First-principles data

r²SCAN gives Sc₂ZrAgO in P4/mmm a Sc 3d contribution to N(EF) in states per eV per Sc atom of 0.53, a Zr 4d contribution to N(EF) in states per eV per Zr atom of 0.72, an Ag 4d contribution to N(EF) in states per eV per Ag atom of 0.095 and an O 2p contribution to N(EF) in states per eV per O atom of 0.023.
r²SCAN gives ZnB₂O₄ (zinc metaborate) in C2/c a V/N of 8 A^3/atom.
r²SCAN gives Y₂MnPt₃Al₄ in P4̄m2 a nearest-neighbour Pt–Al distance of 2.47 angstrom, a nearest-neighbour Mn–Al distance of 2.54 angstrom and a nearest-neighbour Y–Al distance of 3.16 angstrom.
r²SCAN predicts that BaRh₂P₄ in I4/mmm has a V/N of 19 A^3/atom.
r²SCAN predicts that BaSc₂Pt₉ in R3̄m has a mean Bader effective charge QB of Ba of 1.29 e, a mean Bader effective charge QB of Sc of 1.75 e and a mean Bader effective charge QB of Pt of -0.53 e.
r²SCAN gives Al(SO₄)F in C2/c a conduction-band effective mass of 0.54 m_0.
r²SCAN gives Ba₂LaPdO₆ in Fm3̄m a volume scaling exponent of the magnetic moment of 0.18 and a bulk modulus of 128 GPa.
r²SCAN gives AcBi₂O₄At in P4/mmm an energy above the convex hull of 0.0 meV/atom, a crystallographic density Dx of 9.16 g cm⁻³ and a SOC-corrected formation energy of -1.845 eV/atom.
r²SCAN gives CdPtSn2O6 in Cmmm a DOS at the Fermi level (SOC included) of 0.08 per eV per atom.
HSE gives C₁₀H₁₄BrN₃O₂ in Cc a computed energy gap of 3.6 eV.
r²SCAN predicts that YZnSn in P6₃/mmc has a computed energy gap of 0.0 eV.
r²SCAN gives RhRuNbO₆ in P3̄1c a bulk/shear modulus ratio of 2.58, a speed of longitudinal sound waves of 7.47 km s⁻¹, a transverse sound velocity of 3.78 km s⁻¹, an average sound velocity of 4.24 km s⁻¹, a Debye temperature of 572 K and a minimum lattice thermal conductivity κ_min of 1.7 W/(m·K).
r2SCAN+rVV10 predicts that NbIBr₃ in Immm has a computed direct gap Eg^dir of 1.09 eV and a computed Eg (with SOC) of 0.96 eV.
r2SCAN+rVV10 predicts that ZnTi2Sn2O7 in C2/c has a bulk modulus of 30.2 GPa.
r²SCAN predicts that ZrPt₇Si₂ in I4/mmm has an E_form of -0.9 eV/atom.
r²SCAN gives Hf6PdCu in I4/mmm a 400–700 nm absorption cross section per volume of a sphere in water in the small-particle limit of 17 μm²/μm³ and a 700–1350 nm absorption cross section per volume of a sphere in water in the small-particle limit of 4.0 μm²/μm³.